According to r²SCAN, Li6HO(PO4) (F-43m) has a splitting of the top two valence bands of 1.70 eV.
At the r2SCAN+rVV10 level, BiCdO$_2$I (P2$_1$/m) shows a splitting of the top two valence bands of 0.25 eV.
At the r²SCAN level, Bi3(TeO6)(BO3) (P63) shows a splitting of the top two valence bands of 0.08 eV.
According to r²SCAN, KV$_2$SbO$_8$ (Pnma) has a splitting of the top two valence bands of 0.00 eV.
According to r2SCAN+rVV10, LaBiOS$_2$ (P4/nmm) has a splitting of the top two valence bands of 0.00 eV.
At the r²SCAN level, K$_3$Ti$_2$TaO$_8$ (P$\bar{3}$m1) shows a splitting of the top two valence bands of 0.08 eV.
At the r2SCAN+rVV10 level, Tl$_2$POF$_5$ (I4mm) shows a splitting of the top two valence bands of 0.07 eV.
According to r2SCAN+rVV10, K2TlInTe4 (I-42m) has a splitting of the top two valence bands of 0.09 eV.
At the r2SCAN+rVV10 level, TlPbInBr6 (P-31c) shows a splitting of the top two valence bands of 0.19 eV.
According to r2SCAN+rVV10, C6H4IN3 (P21/c) has a splitting of the top two valence bands of 0.00 eV.
At the r2SCAN+rVV10 level, C$_{26}$H$_{20}$N$_2$O$_8$ (P$\bar{1}$) shows a splitting of the top two valence bands of 0.05 eV.
According to r²SCAN, SrCa$_5$S$_6$ (C2/m) has a splitting of the top two valence bands of 0.00 eV.
At the r2SCAN+rVV10 level, sodium bismuthide (P$\bar{3}$c1) shows a splitting of the top two valence bands of 0.00 eV.
At the r2SCAN+rVV10 level, NaLiThBr6 (P-31c) shows a splitting of the top two valence bands of 0.00 eV.
At the r2SCAN+rVV10 level, C$_7$H$_6$O$_2$S$_5$ (P2$_1$) shows a splitting of the top two valence bands of 0.00 eV.
According to r2SCAN+rVV10, CsRbAgP (P2$_1$/m) has a splitting of the top two valence bands of 0.38 eV.
At the r2SCAN+rVV10 level, C$_9$H$_{14}$CdN$_3$NaO$_{10}$ (P$\bar{1}$) shows a splitting of the top two valence bands of 0.00 eV.
According to r²SCAN, LiNbO3-type magnesium metastannate has a splitting of the top two valence bands of 0.00 eV.
At the r2SCAN+rVV10 level, Sr$_2$CaUS$_6$ (P2$_1$/c) shows a splitting of the top two valence bands of 0.00 eV.
At the r²SCAN level, LiSr$_2$IO$_6$ (C2/m) shows a splitting of the top two valence bands of 0.01 eV.
At the r2SCAN+rVV10 level, K$_2$CdSeS (P2$_1$/m) shows a splitting of the top two valence bands of 0.00 eV.
According to r2SCAN+rVV10, C$_{13}$H$_{10}$ClFO$_3$S$_2$ (P$\bar{1}$) has a splitting of the top two valence bands of 0.12 eV.
At the r2SCAN+rVV10 level, TlTbIn2Cl6 (R3) shows a splitting of the top two valence bands of 0.30 eV.
At the r2SCAN+rVV10 level, palladium dioxide (P6$_3$mc) shows a splitting of the top two valence bands of 0.00 eV.